- PdCo2Fe (space group Pmmm): DFT (PBEsol) density of states within about 0.2 eV of the Fermi energy 0.955 states/eV per atom, Fermi velocity averaged over the Fermi surface 2.935 10⁵ m/s, spin polarization near the Fermi level -65.65 %, maximum atom-resolved spin moment 2.618 μ_B